First-principles data

OH-terminated α-cristobalite SiO2(101) with 4.9 OH nm⁻² as single silanols, reaction O-SiH(NMe2)2* + OH → O-SiH(NMe2)(NMeCH2)* + H2O (hydrogen abstraction by a radical; following O-H* + SiH(NMe2)3 → O-SiH(NMe2)2* + HNMe2; the grafted Si is bonded to one O of the surface), periodic cell with a 1.63 nm² cross section
functional: RPBE//r2SCAN+rVV10
remark: not checked against measurements; an electron probably moves, or a bond changes, on adsorption; the surface has already gained unpaired spins
ΔE_ads of the pre-reaction complex (negative when bound): -1.52 eV